[HSE06 hybrid DFT] Ba₄Al₃InSn₄H₄ [#156]: E_mix (ref. BaInSnH and BaAlSnH, both P3m1) = 1.041 meV/atom
[vdW-DF-C09] Ba4AlIn3Sn4H4 [P3m1] (remark: doubtful: it includes the strain energy of another functional's geometry): E_mix (ref. BaInSnH and BaAlSnH, both P3m1) = 1.106 meV/atom